Formula; System; Method; Remark; Bond length O-H [Å]; Bond length O-C [Å]; Hydrogen-bond length from H to its acceptor (donated to O) [Å]; Height above the adsorbate-free surface's top heavy atom [Å]
low (α) cristobalite SiO2(101) with 4.9 Si-H per nm²; "O atom (in C2H5O2; bonded to H and C; donating an H bond to O) of reacted acetic acid (turned into C2H5O2 (with H from the slab, on Si)), surface coverage 0.61 nm⁻²"; r2SCAN+rVV10; other products may be lower; 0.97; 1.40; 2.25; 1.8